Calculated properties

| Compound | Symmetry | System | Method | Remark | Result |
|---|---|---|---|---|---|
| a-Si$_{3}$N$_{4}$ surface bearing 4.3 NH$_{2}$ groups and 4.3 NH groups per nm² | - | reaction [C4H10N]H* + Ru(EtCp)2 → [C4H10N]Ru(EtCp)* + EtCpH (Ru(EtCp)2 = bis(ethylcyclopentadienyl)ruthenium) at a full inhibitor layer of butylamine (bound by BuNH2 → C4H11N*; 1.7 per nm²), in-plane cell area 1.16 nm², pressure of the gas 10 Pa | transition-state theory on ωB97M-V//r²SCAN+rVV10 | not checked against measurements; a spectator ligand has slipped on or left its metal; an unconfirmed saddle; its edge-sharing tetrahedra may be unusually reactive; one patch of a glass that a learned potential made; other bonds change too; the slab has a lower form; with estimated vibrations | log10 of the rate constant from the adsorbed state in s⁻¹ at 250 °C -26.9 |
| InGaZnO$_{4}$ quenched into the amorphous state at 270 K ps⁻¹ | - | Zn atom (bonded to 4 O; 3.35 Å from the defect) at an O vacancy holding two H (charge 0; as two H on metals; the missing O was bonded to 2 In and 2 Zn; nearest metals Zn at 1.8 Å, Zn at 2.0 Å, In at 2.2 Å, Ga at 3.4 Å and Ga at 3.5 Å) | HSE06 on r²SCAN geometries | such values missed their lab check; a learned potential made the glass; includes a lasting rearrangement of the glass | C_Q(⁶⁷Zn) 25.3 MHz |
| HF(ads) → F(ads) + H(ads) on Ru(0001) with 9.8 F atoms per nm² preadsorbed | - | lateral cell area: 1.02 nm² | RPBE//rev-vdW-DF2 | an adsorbed state may be short-lived; the barrier may be too high, as the path starts above the reactants' lowest state; the layer rearranges into a higher form than its reference, and a lower one may exist | activation energy (E$_{a}$) relative to the adsorbed reactant state 1.65 eV |
| MoCp2(NH) adsorbed on Mo/N-terminated β-Mo2N(001) | - | - | rev-vdW-DF2 | the program warned about an electronic state; some starts fell apart, so it may be short-lived | d(Mo_ads–N_surf), shortest 2.29 angstrom; shortest Mo(adsorbate)–Mo(surface) bond length 2.69 angstrom; d(C_ads–Mo_surf), shortest 2.23 angstrom; d(H_ads–Mo_surf), shortest 2.09 angstrom; d(N_ads–Mo_surf), shortest 2.00 angstrom; max. Mo-C bond length (adsorbate) 2.44 angstrom |
| gas-phase dissociation AlH2(iPr) → AlH(iPr) + H | - | - | PBE0-D3(BJ)//ωB97X-D3(BJ) | not checked against measurements | dissociation energy at 0 K 3.35 eV |
| gas-phase dissociative ionization e⁻ + HfCl3(OEt) → HfCl3⁺ + OEt + 2 e⁻ | - | - | r²SCAN-D4//ωB97X-D3(BJ) | not checked against measurements; a structure keeps a stray imaginary mode | E$_{th}$ (thermochemical, 0 K) 12.96 eV |
| benzaldehyde adsorbed on bare TiN(100) | - | coverage 0.86 per nm², intact | r²SCAN+rVV10 | - | E$_{def}$(surface) 1.17 eV; adsorbate distortion energy 1.00 eV; adsorbate-surface interaction energy E$_{int}$ at the adsorbed geometry -4.48 eV; nonlocal vdW term of the adsorption energy -0.67 eV |
| the gas-phase dissociative electron attachment e⁻ + GeCl3(NCO) → GeCl3⁻ + NCO | - | - | PBE0-D3(BJ)//ωB97X-D3(BJ) | not checked against measurements | E$_{th}$ (thermochemical, 0 K) 0.06 eV |
| gas-phase reaction Ru(CO)4(SMe2) → Ru(CO)3(SMe2) + CO | - | - | r²SCAN-D4//PBE0-D3(BJ) | this method missed its lab check | bond dissociation enthalpy at 298 K 132.7 kJ/mol |
| one Fe atom on free-standing monolayer h-BN with a 21.8° tilt boundary of pentagons and heptagons, with B-B bonds | - | where it lands from above, in a periodic sheet of 96 atoms | r²SCAN+rVV10 | the cell has a second, opposite boundary | HOMO energy relative to the vacuum level on the atom's side -4.08 eV; absolute LUMO level on the vacuum scale, atom side -2.47 eV |
| reaction Rh(C2H4)2Cp(g) + 5/4 CH3CH2OH(g) → Rh(s) + 5/4 CH2CO(g) + 9/2 C2H4(g) | - | - | ωB97M(2) with measured sublimation enthalpies | the same calculation in ωB97M-V missed its lab check | change in enthalpy on reaction, ΔH, at 298 K 2.90 eV |
| clean Si(001)-2×1 | - | reaction AsH2C(CH3)3(g) → AsHC(CH3)3* + H* (dissociative adsorption) at facing atoms of two dimer rows (bare Si and bare Si), 2.36 nm² cell | HSE06-D3(BJ)//r²SCAN+rVV10 | not checked against measurements; a state with two lone dangling bonds may have a lower, spin-polarized form | relative energy of the product (non-interacting reactants taken as zero) -2.59 eV |
| Hf2PbC | P63/mmc | r2SCAN structure | HSE06 + Boltzmann transport with a constant relaxation time | the same calculation in r2SCAN missed its lab check on Hall coefficients for a constant mean free path; so anisotropic that a polycrystal's value can lie far from the mean | ordinary R$_{H}$ (B ∥ a, B → 0, 295 K) -4.33 ×10⁻¹⁰ m³/C; ordinary part of the weak-field Hall coefficient at 295 K for H//c (R$_{H}$ < 0 if electron-like) -1.10 ×10⁻¹⁰ m³/C; orientationally averaged weak-field ordinary Hall coefficient at 295 K -3.25 ×10⁻¹⁰ m³/C |
| clean (001) facet of m-HfO$_{2}$ | - | etch step CCl4(g) → CCl3 (near the surface, with no covalent bond to it) + Cl (on 2 Hf), where the CCl3 is held as a cation (CCl4 breaking its C-Cl bond), A = 1.06 nm² per surface cell | r²SCAN+rVV10 | not checked against measurements; the product is barely a minimum; the surface is metastable, as it has a lower form | reverse barrier 0.02 eV |
| amorphous 4:1:1 indium-gallium-zinc oxide | - | O atom (bonded to 4 In; 3.22 Å from the defect) at an O vacancy (charge 0; the missing O was bonded to 3 In and 1 Zn; nearest metals Zn at 1.9 Å, In at 2.0 Å, In at 2.1 Å, In at 2.3 Å and In at 3.7 Å) | r2SCAN meta-GGA | not checked against measurements; a learned potential made the glass; it may ionize in a larger cell; with the core hole its sign may differ | O 1s XPS binding energy shift (initial-state approximation) referenced to the mean of all O sites in the defect-free film 0.22 eV; defect-induced initial-state shift in the O 1s binding energy of the same atom 0.14 eV |
| ZnO (wurtzite, P6_3mc) | - | (0001) film, -3% biaxial strain, homogeneous polarization switching via the h-BN-like structure | HSE06 on r²SCAN+rVV10 geometries | not checked against measurements | polarization switching barrier 489.0 meV per formula unit |
| amorphous 1:2:1 indium-gallium-zinc oxide | - | H atom (neighbours Ga at 1.61 Å (which has 3 O); nearest O at 2.55 and 2.64 Å) at an O vacancy holding one H (charge 0; as H on metal; the missing O was bonded to 1 In and 2 Ga; nearest metals Ga at 1.9 Å, In at 2.6 Å, Ga at 2.7 Å, In at 3.0 Å and In at 3.6 Å) | HSE06 on r²SCAN geometries | a learned potential made the glass; this form is never the stable one in HSE06 | s-projected atomic spin population (PAW sphere) 0.006 electrons |
| cubic osmium monosilicide | Pm$\bar{3}$m, #221 | substitutional oxygen impurity at the silicon site (OSi) | r²SCAN + defect scattering theory | not checked against measurements; spin-orbit coupling would change it | Δρ$_{0}$/c in the dilute limit 12.7 μΩ cm per at.% |
| COOH(a) → CO$_{2}$(a) + H(a) on the Si-terminated (112) face of the tetragonal polymorph of MoSi$_{2}$ | - | - | optB88-vdW//rev-vdW-DF2 | the same calculation in rev-vdW-DF2 missed its lab check | activation energy (E$_{a}$) relative to the adsorbed reactant state 0.17 eV |
| AlN(10-10), with one F on each top Al and one H on each top N, after replacing 2.2 N per nm² by 3 F each | - | A = 0.93 nm² per surface cell | r²SCAN+rVV10 | a rebuilt layer, which a real surface needn't reach; from a provisional projection | mean ICOHP in the starting surface of the aluminum–nitrogen back bonds that remain intact, surface Al subsequently bonded to 1 added F -5.55 eV; avg. ICOHP (Al–N back bonds, intact), after modification, surface Al bound to 1 added F -5.80 eV |
| gas-phase TiFCl$_{3}$ fragmenting into TiFCl$_{2}$ and atomic chlorine | - | - | CCSD(T)//ωB97X-D3(BJ) | not checked against measurements; some of this molecule's thresholds have a large triples correction | dissociation energy at 0 K 3.96 eV |
| gas-phase dissociative electron attachment e⁻ + Mn(MeCp)(CO)2 → Mn(CO)2⁻ + MeCp | - | - | B2GP-PLYP-D3(BJ)//ωB97X-D3(BJ) | not checked against measurements; a ground state's spin is unsure; spin-contaminated | E$_{th}$ (thermochemical, 0 K) 3.53 eV |
| amorphous 2:2:1 indium-gallium-zinc oxide | - | In atom (neighbours O at 2.11, 2.13, 2.21, 2.22, 2.39 and 2.40 Å; nearest metal Ga at 3.10 Å), pristine structure from quench run 3 | LAK ΔSCF on r²SCAN geometries | not checked against measurements; a learned potential made the glass | In 3d BE shift vs. mean In BE of the defect-free film 0.24 eV |
| single antimony adatom on suspended monolayer TaS$_{2}$ (1H polytype) without defects | - | - | RPBE on rev-vdW-DF2 geometries | not checked against measurements | barrier to cross the sheet from its landing position 4.99 eV |